DFT (PBEsol) gives ordered MgSn0.5Si0.25Ge0.25N2 [P1, triclinic] a mean high-frequency relative permittivity of 5.377 and a n_avg (long-wavelength limit, mean over directions) of 2.319.